Crystal  Space group  System  Method  Remark  Result  measured
Y3PbB  No. 221  (100) face  r²SCAN  -  specific surface energy 1.12 J m⁻²  -
crystal of ZnSe grown under hydrogen at 10^0 bar, anion share 0.45 and a temperature of 1000 °C, with nitrogen doping of 10^15.87 per cm³  -  -  VASP (PBEsol with hybrid band edges)  in holes, at the solubility limit  log10 doping limit (cm⁻³) 16.41  -
Mg4Cu3As4  No. 111  (001) face  the study of adsorption in HSE06 (starting from r2SCAN's structures)  -  H adsorption energy (HSE06) 0.07 eV  -
Hf4Hg2CN2  No. 164  (0001) face  r2SCAN+rVV10  -  electron work function 4.63 eV  -
LaNi4Cd  F-43m  -  r²SCAN  -  largest atom-resolved magnetic moment 0.26 μB; magnetization 0.10 T; magnitude of the spin polarisation P at the Fermi energy 53 %; energy of the lowest non-ferromagnetic order relative to the ferromagnetic state 6 meV per magnetic atom  -
Ce center in the {Ca11Y1}[Al4Sc3Mg1](Si9Ge3)O48 lattice  -  -  VASP (LDA)  -  host lattice constant 11.963 Å; emission energy 2.551 eV; vibrational width (T = 300 K) 210 meV  -
DyRhBi  No. 189  -  r²SCAN  -  V/N 22.1 Å³/atom  -
Na2PtH6  No. 225  -  HSE06  -  calculated smallest direct gap 5.45 eV  -
rock-salt barium oxide  -  -  an optimally tuned hybrid (PBE-based)  -  optimally tuned short-range exact-exchange fraction 22.8 %; Wannier spread Ω of the orbital used for tuning 1.78 Å²  -
knock-on displacement of Sn in GaSb at a strain of −1.15%  -  -  PBEsol Born-Oppenheimer dynamics  -  displacement threshold 7.95 eV  -
DyPdTl  P-62m  -  r²SCAN  4f levels left out  calculated energy gap 0.00 eV  -
γ′-Ni3Al  Pm-3m  -  GGA-PBE  -  formation energy from the elements -0.43 eV/atom  formation enthalpy = -150.8 kJ/mol (298 K)
PdCd  No. 123  -  GGA-PBE  -  density ρ 10.41 g/cm^3; decomposition energy (negative if stable) -109 meV per atom; E_coh 2.64 eV/atom; D(EF) 0.25 per eV per atom  -
Tl2SiSe3  P-1  interstitial H  r2SCAN+rVV10, against HSE06's band edges  -  donor ionisation energy (EC − ED) 1.22 eV; acceptor level of interstitial hydrogen above the valence-band maximum 0.82 eV; trap depth of the deepest defect level, relative to the nearest band edge 0.82 eV  -
diamond (C) containing 10^20.35 B atoms/cm³ after growth at 1700 °C  -  -  HSE (25% exact exchange, 33% in cubic BN) defect energies in mass action  -  log10 p (cm^-3) 19.70; decimal logarithm of the solubility in atoms per cubic centimetre 19.82; dopant chemical potential relative to saturation 0.476 eV  -
Ir3ZnB2  P6/mmm  -  r²SCAN  -  magnetic moment 0.00 μB per atom  -